{"compound": "amorphous oxide of In and Ga in the atomic ratio 3:1", "system": "In atom (bonded to 6 O at 2.09 to 2.32 Å), pristine structure from quench run 7", "method": "r²SCAN with semicore states", "remark": "such values missed their lab check, which had only other elements; a learned potential made the glass", "¹¹⁵In nuclear quadrupole coupling constant (C_Q) [MHz]": -188}
{"compound": "AlN", "system": "vanadium-for-aluminum substitution, net spin moment: 0 μB for charge +2, 1 μB for charge +1", "method": "HISS", "remark": "such barriers missed their lab check, and real ones can be far lower", "classical hole-capture energy barrier from the crossing of the configuration-coordinate curves, initial charge +1 [eV]": 0.07, "Marcus barrier for hole capture in charge state +1 [eV]": 0.07}
{"compound": "the reaction Al(C2H5)3* → Al(C2H5)2* + C2H5* on Al/Ni-terminated NiAl(110) precovered with 3.0 Me-amd per nm²", "system": "1.64 nm² cell, Me-amd: N,N'-dimethylacetamidinate", "method": "RPBE//rev-vdW-DF2", "remark": "the barrier may be too high, as the path starts above the reactants' lowest state", "transition-state energy relative to the gas-phase reactant [eV]": 5.02}
{"compound": "amorphous In-Ga oxide (In:Ga = 2:1)", "system": "O atom (bonded to 3 In and 1 Ga at 2.01 to 2.24 Å), defect-free, quenched sample 4", "method": "LAK on r²SCAN geometries", "remark": "such values missed their lab check; a learned potential made the glass", "¹⁷O quadrupolar coupling constant C_Q [MHz]": -2.15}